{"compound": "Na₂Ge₃P₃", "space_group": "C2/m, No. 12", "system": "As(P) defect, site 4i at 0.25 0 0.8, in the growth that favours it most", "method": "r²SCAN with HSE06 band edges", "remark": "Its formation energy is below zero at every Fermi level, so either the crystal takes up this defect in bulk, or a competing phase that would limit it isn't listed", "defect formation energy at mid-gap [eV]": -0.18}
{"compound": "silver metasilicate", "space_group": "P2₁2₁2₁, No. 19", "system": "V(O) defect, site 4a at 0.1 0.94 0.96, in equilibrium with the phases into which the crystal would decompose", "method": "r²SCAN with HSE06 band edges", "remark": "further charges may be stable", "defect formation energy at mid-gap [eV]": 3.16}
{"compound": "chalcopyrite copper gallium telluride", "space_group": "I4̄2d, No. 122", "system": "Mg(Ga) defect, in the growth that favours it most", "method": "r²SCAN+rVV10 with HSE06 band edges", "defect formation energy at mid-gap [eV]": -0.04}
{"compound": "Na₈GeAs₄", "space_group": "Fd3̄m, No. 227", "system": "O(As) defect, in the growth that favours it most", "method": "r²SCAN with HSE06 band edges", "defect formation energy at mid-gap [eV]": 1.12}
{"compound": "Y₂Mo₄O₁₅", "space_group": "P2₁/c, No. 14", "system": "Cl(O) defect, site 4e at 0.28 0.65 0.08, in the growth that favours it most", "method": "r²SCAN with HSE06 band edges", "defect formation energy at mid-gap [eV]": 0.83}
{"compound": "zinc-blende silicon carbide", "system": "Cu(Si) defect, in the growth that favours it most", "method": "r²SCAN with HSE06 band edges", "defect formation energy at mid-gap [eV]": 4.64}
{"compound": "Cu₂Al₂SeS₃", "space_group": "C2, No. 5", "system": "F(Se) defect, in the growth that favours it most", "method": "r²SCAN with HSE06 band edges", "defect formation energy at mid-gap [eV]": 2.10}
{"compound": "ordered ZnTe₀.₅Se₀.₅", "space_group": "R3m, No. 160", "system": "V(Se) defect, in the growth that favours it most", "method": "r²SCAN+rVV10 with HSE06 band edges", "defect formation energy at mid-gap [eV]": 2.09}
{"compound": "WZ indium phosphide", "system": "C(P) defect, in the growth that favours it most", "method": "r²SCAN+rVV10 with HSE06 band edges", "defect formation energy at mid-gap [eV]": 2.34}
{"compound": "lead bromide iodide", "space_group": "Pnma, No. 62", "system": "Te(I) defect, in the growth that favours it most", "method": "r²SCAN+rVV10 with HSE06 band edges", "remark": "further charges may be stable", "defect formation energy at mid-gap [eV]": 0.85}
{"compound": "rutile titanium dioxide", "space_group": "P4₂/mnm, No. 136", "system": "Oᵢ defect, in the growth that favours it most", "method": "r²SCAN with HSE06 band edges", "remark": "further charges may be stable", "defect formation energy at mid-gap [eV]": 3.24}
{"compound": "ordered Cd₀.₅Zn₀.₅Se", "space_group": "P3m1, No. 156", "system": "V(Zn) defect, in the growth that favours it most", "method": "r²SCAN+rVV10 with HSE06 band edges", "defect formation energy at mid-gap [eV]": 1.19}
{"compound": "Si₂(CN₂)N₂", "space_group": "Aea2, No. 41", "system": "Ta(C) defect, in equilibrium with the phases into which the crystal would decompose", "method": "r²SCAN with HSE06 band edges", "remark": "further charges may be stable", "defect formation energy at mid-gap [eV]": 4.63}
{"compound": "CuPN₂", "space_group": "I4̄2d, No. 122", "system": "Mg(Cu) defect, in equilibrium with the phases into which the crystal would decompose", "method": "r²SCAN with HSE06 band edges", "defect formation energy at mid-gap [eV]": 2.45}
{"compound": "Sr₃B₂S₆", "space_group": "C2/c, No. 15", "system": "Hᵢ defect, in the growth that favours it most", "method": "r²SCAN with HSE06 band edges", "defect formation energy at mid-gap [eV]": 1.24}
{"compound": "CsNaTe", "space_group": "P4/nmm, No. 129", "system": "Hᵢ defect, in the growth that favours it most", "method": "r²SCAN+rVV10 with HSE06 band edges", "defect formation energy at mid-gap [eV]": 2.10}
{"compound": "rocksaline MgMoN₂", "system": "V(Mg) defect, in the growth that favours it most", "method": "r²SCAN with HSE06 band edges", "defect formation energy at mid-gap [eV]": -0.08}
{"compound": "LiH", "space_group": "Fm-3m", "system": "Pm on Li's site, in the growth that favours it most", "method": "r²SCAN with HSE06 band edges", "defect formation energy at mid-gap [eV]": 1.42}
{"compound": "Ba2BiInSe5", "space_group": "Cmc21", "system": "F on Se's site, site 4a at 0 0.5 0.91, in the growth that favours it most", "method": "r²SCAN+rVV10 with HSE06 band edges", "defect formation energy at mid-gap [eV]": 0.93}
{"compound": "walstromite (BaCa₂Si₃O₉)", "system": "Nd(Ca) defect, site 2i at 0.27 0.22 0.49, in the growth that favours it most", "method": "r²SCAN with HSE06 band edges", "defect formation energy at mid-gap [eV]": -0.78}
{"compound": "MgCd3Te4", "space_group": "P-43m", "system": "Li on Cd's site, in the growth that favours it most", "method": "r²SCAN+rVV10 with HSE06 band edges", "remark": "further charges may be stable", "defect formation energy at mid-gap [eV]": 0.24}
{"compound": "Ba2Y(CO3)2F3", "space_group": "Pbcn", "system": "Mg on Y's site, in the growth that favours it most", "method": "r²SCAN with HSE06 band edges", "remark": "further charges may be stable", "defect formation energy at mid-gap [eV]": -0.13}
{"compound": "LuAG", "space_group": "Ia3̄d, No. 230", "system": "Luᵢ defect, in the growth that favours it most", "method": "r²SCAN with HSE06 band edges", "remark": "further charges may be stable", "defect formation energy at mid-gap [eV]": 4.48}
{"compound": "Ga4SbAs3", "space_group": "P-43m", "system": "Sb on Ga's site, in the growth that favours it most", "method": "r²SCAN+rVV10 with HSE06 band edges", "remark": "further charges may be stable", "defect formation energy at mid-gap [eV]": 1.69}
{"compound": "orthorhombic barium orthosilicate", "space_group": "Pnma, No. 62", "system": "P(Si) defect, in the growth that favours it most", "method": "r²SCAN with HSE06 band edges", "remark": "further charges may be stable", "defect formation energy at mid-gap [eV]": -0.94}
{"compound": "half-Heusler TbPtSb", "system": "As(Sb) defect, in the growth that favours it most", "method": "r²SCAN with HSE06 band edges", "defect formation energy at mid-gap [eV]": 0.43}
{"compound": "CaLu₂O₄", "space_group": "Pnma, No. 62", "system": "Hᵢ defect, in the growth that favours it most", "method": "r²SCAN with HSE06 band edges", "remark": "further charges may be stable", "defect formation energy at mid-gap [eV]": 0.99}
{"compound": "arsenic triselenide", "space_group": "C2/m, No. 12", "system": "Dy(As) defect, site 4i at 0.3 0 0.86, in the growth that favours it most", "method": "r²SCAN+rVV10 with HSE06 band edges", "defect formation energy at mid-gap [eV]": 0.51}
{"compound": "CaAl₄S₇", "space_group": "Pmn2₁, No. 31", "system": "La(Ca) defect, in the growth that favours it most", "method": "r²SCAN with HSE06 band edges", "remark": "further charges may be stable", "defect formation energy at mid-gap [eV]": -0.23}
{"compound": "perovskite yttrium scandate", "system": "Sc(Y) defect, in the growth that favours it most", "method": "r²SCAN with HSE06 band edges", "remark": "further charges may be stable", "defect formation energy at mid-gap [eV]": 0.66}
{"compound": "CdAl₄Sb₄S", "space_group": "R3m, No. 160", "system": "N(S) defect, in the growth that favours it most", "method": "r²SCAN+rVV10 with HSE06 band edges", "defect formation energy at mid-gap [eV]": 2.91}
{"compound": "zinc azide", "space_group": "P2₁/c, No. 14", "system": "C(N) defect, site 4e at 0.41 0.57 0.82, in equilibrium with the phases into which the crystal would decompose", "method": "r²SCAN+rVV10 with HSE06 band edges", "defect formation energy at mid-gap [eV]": 0.15}